First-principles data

Q: What does r2SCAN on PBEsol geometries give for O on an interstitial site at the 1/2⟨111⟩ dislocation of screw character in Mo (No. 229) (dislocation with b = 1/2⟨111⟩ lying along ⟨111⟩, defect–image distance 8.1 Å along the line) (remark: this method missed its lab check in other metals)?
A: The binding energy to the dislocation (positive if they attract) is 1.72 eV.